Calculated properties

Task: estimate the revPBE result for CNa2O3 (space group C2/m) (+3% uniaxial strain along [001]).
Answer: computed band-gap energy 4.23 eV

Q: What does PET-OMat-S (machine-learned potential) give for MnCoPtNi (space group Pmmm) (remark: without LO-TO splitting)?
A: The highest-frequency Γ mode without LO–TO splitting is 243 1/cm.